Relaxed structures from a DFT study of acetylacetone (enol) adsorbed on bare monoclinic ZrO2(001)

They can include metastable forms and reference structures, such as a clean host or a free molecule. Learned potentials proposed many of the starting structures, and made any amorphous part.

A slab (C5H8O66Zr32), relaxed in r2SCAN+rVV10 with the first 24 atoms held:
111
Lattice="10.2553 0 0 0 10.4642 0 0 0 31" pbc="T T F"
O 4.068 3.734 5
O 9.196 3.734 5
O 4.068 8.966 5
O 9.196 8.966 5
O 1.314 1.067 5.239
O 6.441 1.067 5.239
O 1.314 6.299 5.239
O 6.441 6.299 5.239
Zr 2.827 5.001 5.897
Zr 7.954 5.001 5.897
Zr 2.827 10.233 5.897
Zr 7.954 10.233 5.897
Zr 0.121 2.426 6.085
Zr 5.249 2.426 6.085
Zr 0.121 7.658 6.085
Zr 5.249 7.658 6.085
O 1.55 3.726 6.686
O 6.678 3.726 6.686
O 1.55 8.959 6.686
O 6.678 8.959 6.686
O 3.697 1.302 6.989
O 8.825 1.302 6.989
O 3.697 6.534 6.989
O 8.825 6.534 6.989
O 3.954 3.984 7.61
O 9.074 3.989 7.617
O 3.951 9.227 7.598
O 9.084 9.217 7.613
O 0.947 6.795 7.94
O 0.935 1.564 7.983
O 6.056 1.588 7.969
O 6.068 6.807 7.953
Zr 2.489 2.84 8.509
Zr 7.613 2.838 8.513
Zr 2.498 8.06 8.489
Zr 7.617 8.07 8.508
Zr 4.8 0.245 8.81
Zr 9.94 0.219 8.826
Zr 4.831 5.455 8.802
Zr 9.934 5.482 8.794
O 6.373 9.447 9.319
O 1.205 4.168 9.352
O 6.355 4.159 9.376
O 1.186 9.34 9.397
O 3.261 1.335 9.741
O 8.403 1.325 9.743
O 3.299 6.559 9.714
O 8.407 6.553 9.713
O 3.59 3.896 10.24
O 3.615 9.136 10.177
O 8.761 9.141 10.24
O 8.73 3.894 10.268
O 0.576 6.34 10.585
O 5.702 6.303 10.589
O 0.509 1.018 10.688
O 5.652 1.079 10.652
Zr 7.223 10.255 11.146
Zr 2.053 4.984 11.151
Zr 7.222 5.039 11.186
Zr 2.068 10.171 11.188
Zr 4.432 7.651 11.41
Zr 4.359 2.38 11.508
Zr 9.52 2.396 11.491
Zr 9.619 7.683 11.491
O 6.005 8.864 11.919
O 0.783 3.672 12.03
O 5.818 3.819 12.093
O 0.836 8.953 12.233
O 2.95 6.485 12.336
O 8.134 6.555 12.335
O 2.902 1.167 12.377
O 7.959 1.354 12.39
O 3.327 9.056 12.82
O 3.157 3.876 12.922
O 8.306 9.264 12.94
O 8.281 4.013 12.991
O 0.334 6.673 13.203
O 5.392 6.731 13.213
O 5.256 1.557 13.324
O 0.129 1.524 13.388
Zr 6.795 8.062 13.814
Zr 1.581 2.842 13.932
Zr 6.731 2.828 13.86
Zr 4.287 5.258 13.945
Zr 1.989 7.719 13.858
Zr 3.959 0.17 14.083
Zr 8.963 0.364 14.142
Zr 9.231 5.527 14.08
O 5.639 9.45 14.635
O 0.392 4.198 14.801
O 2.824 1.646 14.948
O 5.635 4.137 14.871
O 2.999 6.366 14.95
O 7.902 6.734 14.936
O 7.797 1.619 15.061
O 2.595 9.309 15.248
O 9.826 9.564 15.43
O 0.528 7.494 15.703
H 1.091 7.011 16.328
C 0.036 8.752 16.428
C 2.401 9.524 16.571
H 8.396 7.83 16.81
H 3.867 0.561 16.95
H 4.457 9.362 17.107
C 1.22 9.295 17.158
C 3.606 10.019 17.299
C 9.185 8.328 17.369
H 8.794 9.22 17.861
H 9.57 7.652 18.134
H 1.113 9.48 18.218
H 3.422 10.08 18.369

A slab (C5H8O66Zr32), relaxed in r2SCAN+rVV10 with the first 24 atoms held:
111
Lattice="10.2553 0 0 0 10.4642 0 0 0 31" pbc="T T F"
O 4.068 3.734 5
O 9.196 3.734 5
O 4.068 8.966 5
O 9.196 8.966 5
O 1.314 1.067 5.239
O 6.441 1.067 5.239
O 1.314 6.299 5.239
O 6.441 6.299 5.239
Zr 2.827 5.001 5.897
Zr 7.954 5.001 5.897
Zr 2.827 10.233 5.897
Zr 7.954 10.233 5.897
Zr 0.121 2.426 6.085
Zr 5.249 2.426 6.085
Zr 0.121 7.658 6.085
Zr 5.249 7.658 6.085
O 1.55 3.726 6.686
O 6.678 3.726 6.686
O 1.55 8.959 6.686
O 6.678 8.959 6.686
O 3.697 1.302 6.989
O 8.825 1.302 6.989
O 3.697 6.534 6.989
O 8.825 6.534 6.989
O 3.955 3.996 7.591
O 9.082 3.983 7.624
O 3.957 9.214 7.601
O 9.075 9.227 7.615
O 6.069 1.572 7.948
O 0.937 1.569 7.959
O 0.935 6.796 7.984
O 6.056 6.819 7.968
Zr 2.504 2.823 8.485
Zr 7.62 2.827 8.512
Zr 2.493 8.071 8.503
Zr 7.617 8.068 8.508
Zr 4.833 0.218 8.798
Zr 9.924 0.249 8.809
Zr 9.951 5.446 8.831
Zr 4.799 5.475 8.806
O 6.379 4.214 9.317
O 1.205 9.405 9.345
O 1.196 4.107 9.395
O 6.352 9.381 9.38
O 3.301 1.32 9.698
O 8.387 1.304 9.716
O 3.254 6.558 9.743
O 8.405 6.551 9.737
O 3.634 3.901 10.163
O 3.589 9.112 10.217
O 8.73 9.123 10.249
O 8.769 3.897 10.274
O 0.55 1.091 10.649
O 5.713 1.077 10.576
O 5.644 6.305 10.649
O 0.507 6.241 10.692
Zr 7.218 5.027 11.134
Zr 2.06 10.201 11.137
Zr 2.085 4.931 11.186
Zr 7.228 10.276 11.175
Zr 4.462 2.433 11.402
Zr 4.328 7.595 11.509
Zr 9.515 7.629 11.482
Zr 9.636 2.471 11.553
O 6.061 3.62 11.931
O 0.761 8.916 12.025
O 5.754 9.102 12.101
O 0.884 3.705 12.239
O 2.98 1.237 12.29
O 8.151 1.308 12.355
O 2.87 6.394 12.39
O 7.925 6.593 12.371
O 3.383 3.822 12.798
O 3.133 9.074 12.882
O 8.253 9.232 12.942
O 8.365 4.01 13.033
O 5.416 1.515 13.21
O 5.22 6.79 13.32
O 0.305 1.53 13.38
O 0.089 6.771 13.377
Zr 6.692 8.073 13.827
Zr 2.086 2.446 13.862
Zr 6.811 2.828 13.855
Zr 1.571 8.061 13.926
Zr 4.341 10.437 13.857
Zr 9.204 0.263 14.079
Zr 3.942 5.385 14.133
Zr 8.888 5.669 14.143
O 5.683 4.249 14.644
O 0.347 9.385 14.789
O 3.052 1.022 14.877
O 5.665 9.386 14.875
O 7.976 1.535 14.979
O 2.804 6.867 14.956
O 7.739 6.925 15.061
O 2.719 3.977 15.247
O 9.838 4.876 15.74
H 0.208 3.247 15.83
O 1.019 2.699 15.93
C 2.039 3.621 16.454
C 0.279 5.361 16.799
H 9.909 7.401 16.788
H 3.356 1.974 16.863
C 1.431 4.785 17.154
C 2.962 2.851 17.369
C 9.934 6.545 17.471
H 3.784 3.505 17.664
H 8.899 6.342 17.751
H 1.984 5.19 17.99
H 2.415 2.546 18.262
H 0.252 6.822 18.354

A slab (C5H8O66Zr32), relaxed in r2SCAN+rVV10 with the first 24 atoms held:
111
Lattice="10.2553 0 0 0 10.4642 0 0 0 31" pbc="T T F"
O 4.068 3.734 5
O 9.196 3.734 5
O 4.068 8.966 5
O 9.196 8.966 5
O 1.314 1.067 5.239
O 6.441 1.067 5.239
O 1.314 6.299 5.239
O 6.441 6.299 5.239
Zr 2.827 5.001 5.897
Zr 7.954 5.001 5.897
Zr 2.827 10.233 5.897
Zr 7.954 10.233 5.897
Zr 0.121 2.426 6.085
Zr 5.249 2.426 6.085
Zr 0.121 7.658 6.085
Zr 5.249 7.658 6.085
O 1.55 3.726 6.686
O 6.678 3.726 6.686
O 1.55 8.959 6.686
O 6.678 8.959 6.686
O 3.697 1.302 6.989
O 8.825 1.302 6.989
O 3.697 6.534 6.989
O 8.825 6.534 6.989
O 3.95 3.99 7.614
O 9.082 3.993 7.594
O 3.956 9.221 7.603
O 9.082 9.217 7.603
O 0.945 1.569 7.948
O 6.07 1.565 7.952
O 0.931 6.798 7.984
O 6.07 6.79 7.959
Zr 2.501 2.824 8.508
Zr 7.62 2.838 8.494
Zr 2.497 8.06 8.496
Zr 7.625 8.054 8.498
Zr 4.811 0.239 8.803
Zr 9.963 0.225 8.789
Zr 9.937 5.445 8.832
Zr 4.815 5.462 8.822
O 1.24 9.405 9.337
O 6.334 9.376 9.35
O 1.205 4.127 9.398
O 6.316 4.134 9.38
O 3.3 1.326 9.71
O 8.426 1.311 9.7
O 3.256 6.544 9.736
O 8.377 6.527 9.755
O 3.617 3.907 10.235
O 8.744 3.883 10.164
O 3.613 9.128 10.222
O 8.735 9.073 10.215
O 0.597 1.074 10.608
O 5.714 1.107 10.626
O 5.673 6.332 10.632
O 0.488 6.253 10.69
Zr 7.22 10.204 11.126
Zr 2.084 5.002 11.17
Zr 7.244 5.021 11.159
Zr 2.074 10.201 11.158
Zr 9.52 2.372 11.428
Zr 4.507 2.474 11.488
Zr 4.392 7.641 11.481
Zr 9.455 7.591 11.543
O 0.795 8.841 11.986
O 5.901 3.856 12.141
O 5.829 9.061 12.111
O 0.65 3.871 12.187
O 8.193 1.101 12.279
O 2.988 1.291 12.323
O 2.893 6.505 12.347
O 8.027 6.41 12.469
O 8.36 3.72 12.722
O 3.174 3.933 12.898
O 8.286 9.1 12.873
O 3.159 9.185 12.916
O 0.254 1.505 13.272
O 5.407 1.648 13.328
O 5.29 6.833 13.292
O 0.14 6.711 13.449
Zr 1.855 2.575 13.839
Zr 9.711 4.871 13.813
Zr 1.619 8.061 13.878
Zr 6.667 8.217 13.917
Zr 4.159 0.233 13.959
Zr 9.137 0.203 14.033
Zr 6.79 3.069 14.027
Zr 4.011 5.511 14.061
O 0.523 9.474 14.687
O 5.448 9.444 14.816
O 7.956 1.594 14.865
O 0.853 3.97 14.855
O 5.33 4.212 14.863
O 2.924 1.353 15.001
O 2.803 6.784 14.989
O 8.094 4.608 15.1
H 7.496 5.327 15.376
O 8.087 9.181 15.443
O 6.687 6.894 15.644
C 8.072 9.173 16.729
C 6.717 7.128 16.909
H 8.527 0.739 17.08
H 9.923 10.124 17.066
H 6.284 5.115 17.445
C 8.885 10.221 17.404
C 7.36 8.229 17.467
H 4.945 6.23 17.601
C 6.022 6.125 17.767
H 7.372 8.32 18.543
H 8.845 10.144 18.487
H 6.235 6.26 18.824

A slab (C5H8O66Zr32), relaxed in r2SCAN+rVV10 with the first 24 atoms held:
111
Lattice="10.2553 0 0 0 10.4642 0 0 0 31" pbc="T T F"
O 4.068 3.734 5
O 9.196 3.734 5
O 4.068 8.966 5
O 9.196 8.966 5
O 1.314 1.067 5.239
O 6.441 1.067 5.239
O 1.314 6.299 5.239
O 6.441 6.299 5.239
Zr 2.827 5.001 5.897
Zr 7.954 5.001 5.897
Zr 2.827 10.233 5.897
Zr 7.954 10.233 5.897
Zr 0.121 2.426 6.085
Zr 5.249 2.426 6.085
Zr 0.121 7.658 6.085
Zr 5.249 7.658 6.085
O 1.55 3.726 6.686
O 6.678 3.726 6.686
O 1.55 8.959 6.686
O 6.678 8.959 6.686
O 3.697 1.302 6.989
O 8.825 1.302 6.989
O 3.697 6.534 6.989
O 8.825 6.534 6.989
O 3.95 3.998 7.619
O 9.084 3.982 7.602
O 3.954 9.218 7.613
O 9.09 9.225 7.579
O 0.931 1.582 7.973
O 6.059 1.573 7.981
O 0.938 6.803 7.952
O 6.058 6.804 7.973
Zr 2.491 2.835 8.51
Zr 7.622 2.834 8.5
Zr 2.496 8.058 8.504
Zr 7.642 8.051 8.479
Zr 4.816 0.22 8.823
Zr 9.935 0.23 8.806
Zr 9.96 5.449 8.801
Zr 4.799 5.476 8.822
O 6.344 4.179 9.344
O 1.244 9.423 9.333
O 1.226 4.15 9.371
O 6.339 9.361 9.358
O 8.378 1.31 9.739
O 3.266 6.545 9.72
O 8.424 6.541 9.704
O 3.261 1.313 9.751
O 8.773 9.119 10.136
O 8.718 3.865 10.219
O 3.642 9.129 10.242
O 3.603 3.882 10.251
O 0.585 6.295 10.59
O 5.628 1.012 10.676
O 0.502 1.05 10.665
O 5.664 6.305 10.697
Zr 7.192 4.958 11.141
Zr 2.101 10.248 11.148
Zr 7.226 10.179 11.139
Zr 2.098 5.023 11.177
Zr 9.61 7.67 11.408
Zr 4.375 2.375 11.5
Zr 9.459 2.361 11.512
Zr 4.467 7.714 11.535
O 5.876 3.682 12.017
O 0.929 8.857 11.973
O 0.647 3.821 12.073
O 6.01 8.928 12.153
O 3.026 6.516 12.35
O 8.106 6.479 12.303
O 7.958 1.193 12.386
O 2.783 1.339 12.409
O 8.502 9.076 12.723
O 8.247 3.889 12.909
O 3.105 3.973 12.944
O 3.221 9.258 12.952
O 0.06 1.556 13.333
O 0.28 6.763 13.251
O 5.199 1.524 13.357
O 5.366 6.889 13.491
Zr 1.509 2.863 13.842
Zr 7.169 7.753 13.757
Zr 6.673 2.822 13.918
Zr 9.378 5.301 13.93
Zr 1.673 8.118 13.919
Zr 8.991 0.17 14.1
Zr 4.042 5.478 14.054
Zr 3.728 0.428 14.188
O 0.292 9.398 14.649
O 5.475 4.171 14.777
O 0.438 4.156 14.873
O 8.109 6.424 14.925
O 7.898 1.661 14.992
O 2.718 6.591 14.964
O 7.365 9.4 15.026
O 2.583 1.702 15.072
H 6.683 9.987 15.403
O 2.91 9.317 15.538
O 5.137 0.298 15.831
C 2.88 9.276 16.824
H 0.859 8.725 17.048
C 4.915 0.166 17.093
H 1.998 7.39 17.105
C 1.834 8.419 17.439
C 3.805 9.967 17.61
H 6.933 0.351 17.712
H 6.008 1.828 17.797
C 5.955 0.753 17.986
H 1.845 8.469 18.525
H 3.705 9.898 18.683
H 5.756 0.57 19.039

A slab (C5H8O66Zr32), relaxed in r2SCAN+rVV10 with the first 24 atoms held:
111
Lattice="10.2553 0 0 0 10.4642 0 0 0 31" pbc="T T F"
O 4.068 3.734 5
O 9.196 3.734 5
O 4.068 8.966 5
O 9.196 8.966 5
O 1.314 1.067 5.239
O 6.441 1.067 5.239
O 1.314 6.299 5.239
O 6.441 6.299 5.239
Zr 2.827 5.001 5.897
Zr 7.954 5.001 5.897
Zr 2.827 10.233 5.897
Zr 7.954 10.233 5.897
Zr 0.121 2.426 6.085
Zr 5.249 2.426 6.085
Zr 0.121 7.658 6.085
Zr 5.249 7.658 6.085
O 1.55 3.726 6.686
O 6.678 3.726 6.686
O 1.55 8.959 6.686
O 6.678 8.959 6.686
O 3.697 1.302 6.989
O 8.825 1.302 6.989
O 3.697 6.534 6.989
O 8.825 6.534 6.989
O 3.95 3.998 7.618
O 9.084 3.982 7.602
O 3.954 9.218 7.613
O 9.09 9.225 7.579
O 0.932 1.582 7.973
O 6.059 1.572 7.98
O 0.939 6.803 7.952
O 6.059 6.804 7.973
Zr 2.491 2.836 8.51
Zr 7.622 2.835 8.5
Zr 2.495 8.059 8.504
Zr 7.642 8.051 8.479
Zr 4.816 0.22 8.823
Zr 9.935 0.23 8.806
Zr 9.959 5.45 8.801
Zr 4.798 5.477 8.821
O 6.343 4.179 9.344
O 1.244 9.423 9.333
O 1.226 4.151 9.371
O 6.338 9.361 9.359
O 8.378 1.311 9.739
O 3.265 6.546 9.72
O 8.423 6.541 9.704
O 3.262 1.314 9.751
O 8.773 9.119 10.136
O 8.719 3.866 10.219
O 3.642 9.129 10.242
O 3.604 3.884 10.251
O 0.585 6.296 10.589
O 5.629 1.014 10.675
O 0.503 1.052 10.665
O 5.665 6.306 10.695
Zr 7.193 4.96 11.14
Zr 2.101 10.25 11.148
Zr 7.226 10.181 11.139
Zr 2.099 5.025 11.177
Zr 9.611 7.672 11.408
Zr 4.375 2.376 11.499
Zr 9.459 2.362 11.511
Zr 4.469 7.716 11.535
O 5.876 3.684 12.017
O 0.929 8.859 11.973
O 0.647 3.823 12.073
O 6.011 8.93 12.155
O 3.027 6.518 12.349
O 8.107 6.482 12.303
O 7.958 1.195 12.385
O 2.784 1.341 12.408
O 8.502 9.078 12.723
O 8.247 3.89 12.908
O 3.105 3.975 12.943
O 3.221 9.26 12.951
O 0.062 1.558 13.332
O 0.282 6.764 13.251
O 5.2 1.526 13.356
O 5.369 6.888 13.49
Zr 1.51 2.865 13.841
Zr 7.171 7.754 13.758
Zr 6.673 2.823 13.918
Zr 9.38 5.302 13.929
Zr 1.675 8.12 13.921
Zr 8.993 0.172 14.099
Zr 4.042 5.48 14.053
Zr 3.728 0.43 14.186
O 0.296 9.401 14.649
O 5.474 4.172 14.777
O 0.439 4.157 14.872
O 8.11 6.424 14.924
O 7.899 1.661 14.99
O 2.719 6.592 14.964
O 7.371 9.399 15.032
O 2.583 1.703 15.07
H 6.688 9.989 15.403
O 2.919 9.317 15.537
O 5.141 0.31 15.827
C 2.889 9.278 16.823
H 0.868 8.73 17.047
C 4.923 0.172 17.09
H 2.006 7.393 17.112
C 1.842 8.424 17.441
C 3.815 9.97 17.607
H 6.944 0.357 17.701
H 6.015 1.831 17.803
C 5.966 0.754 17.983
H 1.851 8.479 18.526
H 3.718 9.899 18.68
H 5.771 0.561 19.035
